DFT results

Task: estimate the DFT (r2SCAN) result for an In atom (bonded to 5 O; to 6 O without the defect; 3.53 Å from the defect) at interstitial H (charge -1; as H on metal; nearest metals In at 1.7 Å, Ga at 2.7 Å, Zn at 3.0 Å, Zn at 3.3 Å and Ga at 3.5 Å) in amorphous InGaZnO4 of low density (5.24 g/cm³) (remark: such values missed their lab check, which had only other elements; a learned potential made the glass; usually not the lowest form at this charge).
Answer: QCC C_Q for In-115 -193 MHz and asymmetry parameter η of the electric field gradient tensor 0.79

Task: estimate the DFT (r2SCAN) result for an In atom (bonded to 5 O; 3.14 Å from the defect) at an O vacancy holding one H (charge +1; as H on metal; the missing O was bonded to 1 In and 3 Zn; nearest metals In at 1.9 Å, Zn at 2.0 Å, Zn at 2.0 Å, Zn at 2.3 Å and Zn at 3.4 Å) in amorphous indium zinc oxide with an atomic In:Zn ratio of 1:3 (remark: such values missed their lab check, which had only other elements; a learned potential made the glass; includes a lasting rearrangement of the glass).
Answer: QCC C_Q for In-115 297 MHz and asymmetry parameter η of the electric field gradient tensor 0.13